Calculated properties

Within TASK, interstitial H near the interface of HfO2/SiO2 on Si0.75Ge0.25(001) strained to Si (0.4 Å into the Si0.75Ge0.25 from interface 4, the lower (001) face of Si0.75Ge0.25 against SiO2, bonded to 2 Si at charge +1, bonded to 1 Si at charge -1) (remark: one site in one model; its depth differs with its charge; the same calculation in HSE06 missed its lab check) is found to have a U_eff = E(q+1) + E(q−1) − 2E(q) at q = 0 of -1.89 eV.
Within r2SCAN+rVV10, an S vacancy near the interface of amorphous HfO2 on monolayer WS2 (1.5 Å into the monolayer WS2 from interface 2, at a site bonded to 3 W) (remark: one site in one model; the same calculation in HSE06 missed its lab check) is found to have a U_eff = E(q+1) + E(q−1) − 2E(q) at q = -1 of 0.58 eV and a U_eff = E(q+1) + E(q−1) − 2E(q) at q = -2 of 0.54 eV.
Within r2SCAN, interstitial O in a non-crystalline In-Ga-Zn mixed oxide (In:Ga:Zn = 4:1:1 by moles of metal) (at a site where it rests at charge 0 as a peroxide ion, with O bonded to Ga at 1.94 Å, Zn at 2.11 Å, In at 2.47 Å, and O bonded to In at 2.25 Å, In at 2.29 Å) (remark: a learned potential made the glass; not checked against measurements, and a related check on crystals missed; a single hole may be bound too weakly; one site in one model) is found to have an effective electron correlation energy (U) of 0.26 eV.
Within DD-PBE0, amorphous indium gallium oxide (3:1 In:Ga) with one O replaced by N (at an O site originally bonded to Ga at 1.81 Å, Ga at 1.99 Å, In at 2.10 Å) (remark: a learned potential made the glass; not checked against measurements, and a related check on crystals missed; a single hole may be bound too weakly; one site in one model; includes a lasting rearrangement of the glass) is found to have an effective electron correlation energy (U) of -0.83 eV.
Within HISS, the N_O defect in a-In-Ga-Zn-O with a cation ratio of In:Ga:Zn = 3:2:1 (at an O site originally bonded to Ga at 1.97 Å, In at 2.12 Å, In at 2.19 Å, In at 2.22 Å) (remark: a learned potential made the glass; not checked against measurements, and a related check on crystals missed; a single hole may be bound too weakly; one site in one model) is found to have an effective electron correlation energy (U) of 0.66 eV.
N on O's site in amorphous In-Ga-Zn oxide (In:Ga:Zn = 1:4:1) (mean over sites) was studied in HSE06 (remark: a learned potential made the glass; not checked against measurements, and a related check on crystals missed; a single hole may be bound too weakly), where its effective electron correlation energy (U) equals 0.01 eV.
interstitial O near the interface of Si4O5N2 on Si(001) (5.0 Å into the amorphous Si4O5N2 from interface 2, bonded to 1 N + 1 Si at charge 0, bonded to 2 Si at charge -2) was studied in HSE06 (remark: one site in one model; not converged with the cell's size; its depth differs with its charge; this method missed its lab check), where its U_eff = E(q+1) + E(q−1) − 2E(q) at q = -1 equals -0.30 eV.
amorphous indium gallium oxide (1:5 In:Ga) with one O replaced by N (at an O site originally bonded to Ga at 1.83 Å, Ga at 1.95 Å, Ga at 1.95 Å) was studied in HISS (remark: a learned potential made the glass; not checked against measurements, and a related check on crystals missed; a single hole may be bound too weakly; one site in one model), where its effective electron correlation energy (U) equals 0.94 eV.
Within DD-PBE0, amorphous indium zinc oxide (1:2 In:Zn) with one O replaced by N (at an O site originally bonded to Zn at 1.93 Å, Zn at 2.07 Å, Zn at 2.07 Å, Zn at 2.15 Å, Zn at 2.16 Å) (remark: a learned potential made the glass; not checked against measurements, and a related check on crystals missed; a single hole may be bound too weakly; one site in one model) is found to have an effective electron correlation energy (U) of -0.36 eV.
Within HSE06+D3(BJ), an S vacancy near the interface of amorphous SiO2 on monolayer MoS2 (1.5 Å into the monolayer MoS2 from interface 2, at a site bonded to 3 Mo) (remark: one site in one model; a nearby site is lower; the defect moves or rebonds away from this site; not converged with the cell's size; a broken-symmetry spin state; this method missed its lab check) is found to have a U_eff = E(q+1) + E(q−1) − 2E(q) at q = 0 of 1.10 eV and a U_eff = E(q+1) + E(q−1) − 2E(q) at q = -1 of 0.98 eV.
Within HSE06 (relaxed in HSE06), amorphous gallium zinc oxide (2:1 Ga:Zn) with one O replaced by N (at an O site originally bonded to Ga at 1.87 Å, Ga at 1.90 Å, Ga at 1.94 Å) (remark: a learned potential made the glass; not checked against measurements, and a related check on crystals missed; one site in one model) is found to have an effective electron correlation energy (U) of 0.47 eV.
interstitial O in amorphous Ga-Zn oxide (Ga:Zn = 1:5) (at a site where it rests at charge 0 as a peroxide ion, with O bonded to Zn at 1.94 Å, Zn at 2.00 Å, and O bonded to Zn at 1.96 Å, Zn at 1.97 Å) was studied in HSE06 (remark: a learned potential made the glass; not checked against measurements, and a related check on crystals missed; a single hole may be bound too weakly; one site in one model), where its effective electron correlation energy (U) equals -0.57 eV.